tetragonal CaHfIr [P4/nmm], (001) surface plane
functional: r²SCAN
surface energy γ: 0.52 J m⁻²

monoclinic Cd$_2$HgS$_3$ [Cc]
functional: DD-r2SCANH with spin-orbit coupling
bandgap difference (lowest direct − fundamental, DD-r2SCANH): 0.00 eV

hexagonal Ga$_3$Mo$_3$Nb$_2$ [P6$_3$/mcm], (10-11) surface plane
functional: r²SCAN
surface energy γ: 1.70 J m⁻²

tetragonal Al$_4$CdMnSe$_8$ [P-4]
functional: HSE06
theoretical energy gap: 3.14 eV

orthorhombic HgMgSe$_2$ [Pmn2$_1$]
functional: HSE06
magnetization M: 0.00 Bohr magnetons per atom

tetragonal AgAsGa$_2$Se$_2$ [I-4m2]
functional: r2SCANh
average volume per atom: 24.1 Å³ per atom

monoclinic As$_2$K$_3$NdS$_8$ [C2/c]
functional: r2SCAN+rVV10
density: 2.91 g/cm³
E$_{hull}$ (compound itself excluded from the hull): -7 meV atom⁻¹

tetragonal AuB$_7$C$_{32}$Cu$_8$N$_{32}$ [P-42m]
functional: r²SCAN
formation energy per atom: 0.26 eV atom⁻¹

monoclinic As$_7$BS$_{48}$Sb$_{24}$ [Cm]
functional: r²SCAN
magnetization M: 0.00 Bohr magnetons per atom

rhombohedral AgSc$_4$Zn$_3$ [R-3m], (11-23) surface plane
functional: r²SCAN
work function φ: 3.61 eV

hexagonal Nb$_3$SSe$_3$ [P6$_3$/m]
functional: r2SCAN+rVV10
formation energy per atom: -1.12 eV atom⁻¹

orthorhombic Hf$_8$NO$_{32}$Sn$_7$ [Fmmm]
functional: r2SCANh
density: 7.97 g/cm³
E$_{hull}$ (compound itself excluded from the hull): 251 meV atom⁻¹